Computed values

With PBEsol+DMFT at 600 K with a fixed double counting, paramagnetic, we obtain for TiNb4Te2Se6 [P63/mmc] (double counting: fixed, kelvin: 600) a DMFT gap in the paramagnetic phase of 0.0 eV, a correlation-induced mass enhancement calculated with DMFT of 1.60, an electronic specific heat coefficient γ per formula unit from dynamical mean-field theory of 14.9 mJ/(mol K²), a largest long-lived local moment of the paramagnet along a single axis from dynamical mean-field theory of 0.60 Bohr magnetons and a maximum root-mean-square z component of the instantaneous local moment in DMFT of 1.71 Bohr magnetons.
Calculations on Y<sub>2</sub>PtO<sub>5</sub> [C2/m] (spin-unpolarized) with r²SCAN yield a ρ of 7.00 g cm⁻³ and a cohesive energy (E<sub>coh</sub>) of 6.22 eV per atom.
Calculations on a (110) slab of Co<sub>2</sub>RuBe<sub>3</sub> [C2/m] with r²SCAN yield a vacuum work function of 4.79 eV.
With r²SCAN+U, we obtain for NiMnO<sub>3</sub> [Pnna] a volume of 10.2 Å³ per atom.
With r²SCAN+rVV10, we obtain for Sc2RuCd [Pm-3m] a ρ of 6.76 g cm⁻³, a cohesive energy (E<sub>coh</sub>) of 4.61 eV per atom and a DOS at the Fermi level of 0.514 per eV per atom.
Calculations on Li<sub>4</sub>Cu<sub>5</sub>O<sub>10</sub> [C2/m] with r²SCAN yield a bulk modulus K of 81 GPa.
Calculations on a (112) slab of TlAgHg<sub>2</sub>Si<sub>2</sub>O<sub>2</sub>F<sub>12</sub> [P1] with r²SCAN (remark: may be polar) yield a surface energy σ of 0.47 J/m².
With r²SCAN+U, by a search for non-collinear orders, we obtain for CuMnSc2O5 [P-6m2] a net magnetic moment (non-collinear calculation) of 0.00 μB per formula unit.
Calculations on ZrTi2O5 [Cmcm] with r²SCAN+U yield a largest local moment of 0.68 Bohr magnetons, a magnetization of 0.00 T and an E(lowest non-FM order) − E(FM) of -6 meV per magnetic atom.
Calculations on the (301) surface of Ge3N4 [Pnma] with r²SCAN yield a surface energy σ of 1.24 J/m².
Experiment gives KCN (NaCl type, Fm-3m) a bulk modulus of 14.3 GPa. Calculations on KCN [R3m] with r²SCAN yield a bulk modulus K of 21 GPa.
With r²SCAN, we obtain for Ba<sub>2</sub>Al<sub>2</sub>Se<sub>5</sub> [Aea2] a ρ of 4.30 g cm⁻³, a decomposition energy (negative if stable) of 65 meV atom⁻¹ and a cohesive energy (E<sub>coh</sub>) of 4.31 eV per atom.